{"compound": "monoclinic O10Pm6", "space_group": "C2/m", "method": "r²SCAN", "ΔHf [eV per atom]": -3.41}
{"compound": "hexagonal GeO2", "space_group": "P-6m2", "method": "HSE06", "ΔHf [eV per atom]": -1.21, "expt.": "GeO2 (phase not stated): formation enthalpy -580 kJ/mol (298 K)"}
{"compound": "monoclinic BrFeO", "space_group": "P2_1/c", "method": "r2SCAN+U+rVV10", "ΔHf [eV per atom]": -1.14}
{"compound": "tetragonal Cl4Cs2Hg", "space_group": "I4/mmm", "method": "HSE06", "ΔHf [eV per atom]": -1.55}